Computed values

With r2SCAN+rVV10, we obtain for tetragonal strontium phosphide (space group I4̄2d) an atomic volume of 30.0 Å^3/atom.

With r2SCAN, we obtain for Na4Li8Sn3Sb (space group P63mc) a shear modulus of 15 GPa and an elastic modulus of 38 GPa.

With r2SCAN, we obtain for rhombohedral CdGe₈S (space group R3m) an E_form of -0.11 eV atom⁻¹.

Calculations on antifluorite Li2Te (space group Fm-3m) with HSE06 yield a calculated electronic band gap of 3.18 eV.

Calculations on hexagonal WRe₂N (space group P6̄m2) with r2SCAN yield an E_form of -0.16 eV atom⁻¹.

Calculations on SnBrF (space group Pnma) with r2SCAN yield an atomic volume of 25.6 Å^3/atom.

Calculations on Li5Nb5WO18 (space group P1) with r2SCANh yield an E_form of -2.69 eV atom⁻¹.

Calculations on guyanaite (chromium oxyhydroxide) (space group Pmn2₁) with HSE06, on the structure from r2SCAN+U yield an optical dielectric constant of 4.49.